Calculated properties

ordered Hf$_{0.5}$Zr$_{0.5}$GeO$_4$ (P2)
functional: PBE
volumetric mass density: 5.958 g/cm³
mean nearest-neighbour distance: 1.939 Å
cell parameter a: 5.483 Å
unit-cell parameter b: 5.507 Å
c-axis lattice parameter: 5.693 Å
interaxial angle β in the conventional cell: 118.3 °

Pb$_4$GeSe$_3$Te$_2$ (Cm)
functional: PBE
volumetric mass density: 7.398 g/cm³
mean nearest-neighbour distance: 2.941 Å
cell parameter a: 7.890 Å
unit-cell parameter b: 4.405 Å
c-axis lattice parameter: 18.16 Å
interaxial angle β in the conventional cell: 97.64 °